Task: estimate the HSE06 result for Ca replacing Al neighboring Ti replacing Al (Ca<sub>Al</sub>–Ti<sub>Al</sub>) in 2H-AlN (charge +1, spin 1/2, about C1 symmetry, nucleus: Al with 4 N at 1.85 to 1.90 Å, 1.9 Å from the atom with the most spin, the lower in isotropic coupling's size of 2 such).
Answer: quadrupole coupling eQVzz/h of ²⁷Al 6.12 MHz, field-gradient asymmetry η 0.87, net spin on the atom (in its Voronoi cell) -0.004 electrons, net s spin on the atom (in its PAW sphere) -0.003 electrons, net p spin on the atom (in its PAW sphere) -0.006 electrons and net d spin on the atom (in its PAW sphere) 0.003 electrons

Q: What does G0W0@ωB97X-D3(BJ)//ωB97X-D3(BJ) give for gaseous InF3(NHMe2) (name: (dimethylamine)trifluoroindium) (remark: not checked against measurements)?
A: The binding energy of occupied level 2 (counted from the highest, with levels of like energy grouped) is 13.0 eV, the binding energy of occupied level 3 (counted from the highest, with levels of like energy grouped) is 13.3 eV, the binding energy of occupied level 4 (counted from the highest, with levels of like energy grouped) is 13.7 eV, the binding energy of occupied level 5 (counted from the highest, with levels of like energy grouped) is 14.0 eV, the binding energy of occupied level 6 (counted from the highest, with levels of like energy grouped) is 14.9 eV and the binding energy of occupied level 7 (counted from the highest, with levels of like energy grouped) is 15.5 eV.

Q: What does HSE06 on r2SCAN geometries give for N substituting for Si at the C-core basal-plane 30° Shockley partial in SiC [P6<sub>3</sub>mc] (4H polytype, Burgers vector 1/3⟨1-100⟩, line along ⟨11-20⟩, glide plane (0001), core structure: glide set, with its core atoms paired along the line, one defect per 12.3 Å of line) (remark: the same calculation in r2SCAN missed its lab check in Si)?
A: The binding energy to the dislocation (positive if they attract, Fermi level 0.46 eV above the valence band) is 0.93 eV and the binding energy to the dislocation (positive if they attract, Fermi level 2.39 eV above the valence band) is 1.92 eV.

Task: estimate the DLPNO-CCSD(T)/CBS//B3LYP-D4 plus ωB97M-V/SMD solvation result for F⁻-induced Si–N bond scission in the SiBN model cluster SiF<sub>3</sub>-NHBH<sub>2</sub> in water (with 3 extra explicit water molecules and 1 M etchant, via an associative route) (remark: this method missed its lab check; no saddle was found, so a constrained structure stands in for it).
Answer: Gibbs energy of the first transition state relative to the separated reactants (Si-F forms, 25 °C) 23.9 kJ/mol

Q: What does r2SCAN+rVV10 give for a C atom (in CH3; bonded to 3 H, and to Ge of the surface) of reacted AlMe2(OiPr) (split into C4H10AlClO (with Cl from the slab, with no bond to the surface) and CH3 (on Ge)) on Cl/Si<sub>0.5</sub>Ge<sub>0.5</sub>(100)-(2×1) with two Cl per dimer, one on each atom (adsorbate coverage of 0.82 per nm²) (remark: one random arrangement of the alloy; other products may be lower)?
A: The bond length C-H is 1.09 Å, the bond length C-Ge (to the surface) is 1.96 Å and the height above the adsorbate-free surface's top heavy atom is -0.1 Å.

Q: What does r2SCAN+rVV10 give for coplanar F_S–V_S defect pair in 2D 2H-WS<sub>2</sub> (free-standing monolayer) (remark: not checked against measurements)?
A: The formation energy when neutral (from F2 gas and α-S) is 2.63 eV.

Q: What does DD-RSH-CAM give for Bi replacing Li (Bi<sub>Li</sub>) in ferroelectric LiNbO<sub>3</sub> [R3c] (remark: this charge state isn't settled)?
A: The distance from the Bi atom to its nearest neighbour, O (charge +4) is 2.03 Å, the displacement of the Bi atom from the lattice site (charge +4) is 0.03 Å, the distance from the Bi atom to its nearest neighbour, O (charge +2) is 2.26 Å and the displacement of the Bi atom from the lattice site (charge +2) is 0.26 Å.

Q: What does r2SCAN ΔSCF on r2SCAN+rVV10 geometries give for a C atom (in C4H10O3P; bonded to 2 H, C and P) of reacted BuPO3H2 (split into C4H10O3P (on Hf) and H (on O)) on HfO<sub>2</sub> (amorphous, 6.7 surface OH per nm²) (adsorbate coverage of 0.42 per nm²) (remark: its lab check passed, but had no case like this; one small patch, and a learned potential made the glass; other products may be lower)?
A: The core-level C 1s binding energy (from the vacuum level of the adsorbate-free surface, calibrated to one measured line) is 289.47 eV.

Task: estimate the r2SCAN ΔSCF result for an N atom (bonded to 6 Ti at 2.05 to 2.20 Å; bonded to the added Ti; in the electrode's outer plane) at Ti on Si's site (2.1 Å into the amorphous SiO2 from the electrode's outer plane) in a stack of TiN(001)/a-SiO<sub>2</sub>/TiN(001) MIM structure with 1.7 added oxygen atoms per nm² (remark: atoms' shifts narrowly missed their lab check; one small model of the interface).
Answer: core-level N 1s binding energy (from the Fermi level, calibrated to one measured line) 397.38 eV and core-level N 1s binding-energy shift (relative to the mean line inside the electrode without the defect) 0.15 eV

Q: What does r2SCAN give for interstitial hydrogen near the interfaces of a HfO<sub>2</sub>/SiO<sub>2</sub> bilayer dielectric on Si(110) (1.8 Å into the amorphous SiO2 from interface 1, the upper (110) face of Si against SiO2, bonded to 1 O at charge +1, bonded to 1 Hf + 1 Si at charge -1) (remark: one site in one model; one charge is only metastable; the H stays a proton, with its electrons on the stack's own atoms; the same calculation in HSE06 missed its lab check)?
A: The transition level above valence band of Si (+1/0) is 0.89 eV.

Q: What does r2SCAN give for In on Ga's site next to interstitial F in wurtzite GaN [P63mc] (charge -1, Cs symmetry, local vibrational mode: the highest of 7 found about its light atoms, mostly of atoms other than the defect's F) (remark: further local modes may be missing)?
A: The isotope shift of the harmonic wavenumber (¹⁵N in place of ¹⁴N at an N 2.32 Å from the defect's F) is -24.1 cm-1.

Task: estimate the r2SCAN on HSE06 geometries result for Pb replacing Al (Pb<sub>Al</sub>) in alpha-Al<sub>2</sub>O<sub>3</sub> [R-3c] (charge 0, spin 1/2, about C3 symmetry, nucleus: Al with 6 O at 1.81 to 1.99 Å, 3.17 Å from the atom with the most spin, mean of 3 alike) (remark: the isotropic part lacks core polarization).
Answer: isotropic ²⁷Al hyperfine coupling a -4.83 MHz and axial ²⁷Al hyperfine coupling b (A∥ = a + 2b) 0.35 MHz

Q: What does HISS + one-dimensional multiphonon theory with HSE06 coupling give for N replacing O (N<sub>O</sub>) in argutite (GeO<sub>2</sub>) (spin magnetic moments of 1 and 0 μB in charge states +2 and +1, respectively, metastable in charge state +2) (remark: one charge is never the lowest (negative U); the carrier changes its orbital on the way; from an extrapolated curve; such values missed their lab check badly, and real capture can be far faster)?
A: The direct multiphonon capture cross-section at 300 K (hole capture at charge +1) is 8.8e-18 cm².

Q: What does ωB97M-V/SMD//B3LYP-D4 give for hydrolytic Si–N scission by the acid H<sub>3</sub>O⁺(aq) in a SiF<sub>3</sub>-NHSiH<sub>3</sub> cluster representing silicon nitride (with 6 extra explicit water molecules and 1 M etchant, via an associative route) (remark: this method missed its lab check; ωB97M-V's Si-N barriers are far below those from measured etch rates)?
A: The gas-phase electronic part of the Gibbs energy barrier at 25 °C is -13.1 kJ/mol, the continuum solvation part of the Gibbs energy barrier at 25 °C is -15.1 kJ/mol, the zero-point part of the Gibbs energy barrier at 25 °C is 9.6 kJ/mol, the thermal enthalpy part of the Gibbs energy barrier at 25 °C is -0.9 kJ/mol and the entropic (-TΔS) part of the Gibbs energy barrier at 25 °C is 55.1 kJ/mol.

Q: What does r2SCAN give for GaSb (F-43m) with Ge on 1.56% of the Sb sites (2.7×10²⁰ cm⁻³) (periodic array of neutral dopants, at the undoped r2SCAN+rVV10 lattice) (remark: not checked against measurements)?
A: The change from spin-orbit coupling in the Fermi level's depth in the band (undoped host with as many holes in rigid bands) is 0.139 eV.

Task: estimate the DD-RSH-CAM result for Pt in an interstitial position (Pt<sub>i</sub>) in CdI2-type HfS<sub>2</sub>.
Answer: distance from the Pt atom to its nearest neighbour, S (charge +4) 2.41 Å, distance from the Pt atom to its nearest neighbour, S (charge +3) 2.41 Å, distance from the Pt atom to its nearest neighbour, S (charge +2) 2.38 Å and distance from the Pt atom to its nearest neighbour, S (charge 0) 2.35 Å

Task: estimate the r2SCAN ΔSCF result for a Zn atom (neighbours O at 1.96, 1.97, 2.02 and 2.06 Å; nearest metal Zn at 2.86 Å; 3.05 Å from the defect) at interstitial H (charge +1; as a hydroxyl; nearest metals Zn at 2.3 Å, Zn at 2.4 Å, Ga at 2.6 Å, Zn at 2.7 Å and Zn at 3.1 Å) in amorphous Ga-Zn oxide (Ga:Zn = 1:2) (remark: not checked against measurements; a learned potential made the glass; includes a lasting rearrangement of the glass; without the cell's charged background, about 0.2 eV higher per unit of positive charge).
Answer: core-level Zn 2p binding-energy shift (relative to its element's mean in the defect-free film) 0.23 eV

Q: What does HSE06 on r2SCAN geometries give for a Zn atom (bonded to 4 O; 2.40 Å from the defect) at interstitial H (charge -1; as H on metal; nearest metals Zn at 1.7 Å, Zn at 1.8 Å, Zn at 1.9 Å, Zn at 2.4 Å and Ga at 3.1 Å) in amorphous multicomponent oxide with In, Ga and Zn cations in a mole ratio of 1:3:6 (remark: such values missed their lab check; a learned potential made the glass; usually not the lowest form at this charge; includes a lasting rearrangement of the glass)?
A: The quadrupole coupling C_Q of ⁶⁷Zn is 18.7 MHz.

Task: estimate the r2SCAN result for an O atom (bonded to 2 In and 1 Zn; 2.85 Å from the defect) at an O vacancy (charge 0; the missing O was bonded to 3 In and 2 Zn; nearest metals Zn at 1.6 Å, In at 1.9 Å, In at 2.4 Å, Zn at 2.4 Å and In at 2.7 Å) in amorphous In-Zn-O with In:Zn = 1:2 (remark: not checked against measurements; a learned potential made the glass; includes a lasting rearrangement of the glass; with the core hole its sign may differ).
Answer: initial-state O 1s binding-energy shift (relative to its element's mean in the defect-free film) -0.32 eV and initial-state O 1s binding-energy shift (relative to the same atom without the defect) 0.09 eV

Q: What does RPBE give for Sn diffusion along the Σ9 (221)[1-10] STGB in fcc Rh (remark: the same calculation in r2SCAN missed its lab check)?
A: The activation energy including any defect formation (along [1-10]) is 1.84 eV, the activation energy including any defect formation (along [11-4]) is 2.13 eV, the activation energy in the easiest direction minus the bulk's is -1.33 eV and the activation energy in the easiest direction minus the bulk's, plus the segregation energy is -1.57 eV.

Q: What does r2SCAN give for an excess Mg atom in non-crystalline TaC (optimized from starting points in the largest free-volume pockets, avg. over sites) (remark: not checked against measurements; a learned potential made the glass; an estimate, as the glass settled further at some sites; the glass settled further at some sites)?
A: The solution energy (against bulk Mg) is -0.51 eV.

Task: estimate the r2SCAN+rVV10 result for initially bare Ru(10-10), after adsorbing 2.2 I per nm² (0.92 nm² cell) (remark: r2SCAN+rVV10's magnetism here may be an artefact).
Answer: number of broken back bonds in the cell 0

Task: estimate the HISS + one-dimensional multiphonon theory with HSE06 coupling result for C in an interstitial position (C<sub>i</sub>) in monoclinic ZrO<sub>2</sub> [P2<sub>1</sub>/c] (spin magnetic moments of 1 and 0 μB in charge states -3 and -4, respectively, metastable in charge state -3) (remark: one charge is never the lowest (negative U); the same atoms are lower as another defect; the repulsion is overstated; depends on where the coupling is taken; such values missed their lab check badly, and real capture can be far faster).
Answer: direct multiphonon capture cross-section at 300 K (electron capture at charge -3) 1.8e-20 cm²

Task: estimate the r2SCAN result for an O atom (of a hydroxyl; neighbours Ga at 1.86 Å (which has 4 O), Zn at 2.00 Å (4 O); H at 0.975 Å; 0.97 Å from the defect) at interstitial H (charge +1; as a hydroxyl; nearest metals Ga at 2.4 Å, Zn at 2.4 Å, Ga at 2.9 Å, Zn at 3.0 Å and In at 3.3 Å) in amorphous In-Ga-Zn oxide (In:Ga:Zn = 2:1:2) (remark: not checked against measurements; a learned potential made the glass; without the cell's charged background, about 0.2 eV higher per unit of positive charge; with the core hole its sign may differ).
Answer: initial-state O 1s binding-energy shift (relative to its element's mean in the defect-free film) 1.23 eV and initial-state O 1s binding-energy shift (relative to the same atom without the defect) 1.10 eV

Task: estimate the RPBE result for Ni<sub>2</sub>Al<sub>3</sub> [P-3m1] (D5_13, tensile loading in the [2-1-10] direction under uniaxial stress).
Answer: true tensile stress (at 15% tensile strain) 20.3 GPa

Task: estimate the r2SCAN molecular dynamics result for the recoil ejection of S from the surface of S-modified Mo(100) (1.3 S nm⁻² added to the bare surface) (single trajectory, topmost S bonded to 5 Mo atoms of the slab and given 7.391 eV of kinetic energy along the outward normal, 0.79 nm² supercell, T = 0 K).
Answer: kinetic energy of the S along the normal (at 8.2 fs) 6.42 eV, kinetic energy of the S along the normal (at 17.5 fs) 4.47 eV, kinetic energy of the S along the normal (at 26.94 fs) 2.87 eV, kinetic energy of the S along the normal (at 41.97 fs) 1.46 eV, kinetic energy of the S along the normal (at 62.26 fs) 0.88 eV and kinetic energy of the S along the normal (at 87.19 fs) 0.57 eV

Q: What does r2SCAN give for an O atom (bonded to 1 In and 3 Zn; 3.16 Å from the defect) at an O vacancy (charge 0; the missing O was bonded to 1 In and 3 Zn; nearest metals Zn at 1.6 Å, Zn at 2.1 Å, Zn at 2.3 Å, In at 2.6 Å and Zn at 3.3 Å) in amorphous In-Zn-O with In:Zn = 1:5 (remark: not checked against measurements; a learned potential made the glass; with the core hole its sign may differ)?
A: The initial-state O 1s binding-energy shift (relative to its element's mean in the defect-free film) is 0.15 eV and the initial-state O 1s binding-energy shift (relative to the same atom without the defect) is 0.18 eV.

Task: estimate the PBEsol on r2SCAN geometries result for dissolved Ti in Ni2Si [Pnma] (rich limits set by the pure elements or spontaneous vacancies, ignoring other compounds) (remark: not checked against measurements; this route is in doubt).
Answer: equilibrium activation energy of diffusion as an interstitial, from its most stable site (Ni-rich) 5.57 eV and equilibrium activation energy of diffusion as an interstitial, from its most stable site (Si-rich) 4.98 eV

Q: What does LAK on r2SCAN geometries give for wurtzite-phase CdSe (P6_3mc) with an I concentration of 4.9×10²⁰ cm⁻³ (2.78% of the Se sites) (neutral dopants in a periodic supercell, lattice constants fixed at the undoped r2SCAN+rVV10 values, without SOC) (remark: not checked against measurements)?
A: The band velocity relative to the undoped band's (corrected for the array's band folding, at the Fermi surface) is 0.99, the spectral weight kept by the unfolded band (at the Fermi surface) is 99 %, the share of the band on I (at the Fermi surface) is 1.2 % and the share of the band on the replaced atom before doping (at the Fermi surface) is 1.5 %.

Task: estimate the RPBE//rev-vdW-DF2 result for Si<sub>2</sub>Cl<sub>6</sub> on Si-terminated Mo<sub>3</sub>Si(110) with 3.0 preadsorbed CO per nm² (supercell area of 1.35 nm²) (remark: the same calculation in rev-vdW-DF2 missed its lab check on clean surfaces; it binds differently on the clean surface).
Answer: change in adsorption energy from the clean surface (positive if weaker) -0.50 eV

Q: What does harmonic transition-state theory on optB88-vdW//rev-vdW-DF2 give for the reaction Mo(N(CH3)2)4* → Mo(CH3NCH2)(N(CH3)2)3* + H* on Si-terminated tetragonal MoSi2(112) precovered with 4.8 I per nm² (supercell area of 1.65 nm²) (remark: the same calculation in rev-vdW-DF2 missed its lab check on clean surfaces' barriers; includes a transfer of charge that depends on the cell, and is probably overstated; the layer rearranges into a higher form than its reference, and a lower one may exist; may be too fast, as any rise to the separated fragments isn't counted)?
A: The log10 of the forward rate constant in s⁻¹ (200 °C) is 0.2, the log10 of the forward rate constant in s⁻¹ (300 °C) is 2.4 and the log10 of the forward rate constant in s⁻¹ (400 °C) is 3.9.

Task: estimate the ωB97X-V result for the first-order saddle point for formation of W(CH<sub>2</sub>)(CH<sub>3</sub>)<sub>5</sub> and OH from W(CH<sub>3</sub>)<sub>6</sub> and atomic O via gas-phase abstraction (on the S = 1 surface).
Answer: magnitude of the imaginary frequency 847 cm-1, total Hirshfeld charge on the first reactant's atoms 0.12 e and net spin population on the first reactant's atoms 0.49